Simulation summary

| crystal | functional | remark | result |
|---|---|---|---|
| SiCl₂I₂(ads) on Mo₅Si₃(110) with Si termination | rev-vdW-DF2 | - | ΔZPVE on adsorption 0 eV; net atoms-in-molecules (AIM) charge of the adsorbate -0.10 e; work function change upon adsorption at one adsorbate per 1.01 nm² -0.39 eV; highest-frequency harmonic mode of the adsorbate 545 cm^-1 |
| BHF₂_ads on rhodium (100) | rev-vdW-DF2 | some starts fell apart, so it may be short-lived | ΔZPVE on adsorption 0.02 eV; net atoms-in-molecules (AIM) charge of the adsorbate -0.02 e; work function change upon adsorption at one adsorbate per 1.16 nm² -0.19 eV; highest-frequency harmonic mode of the adsorbate 2628 cm^-1 |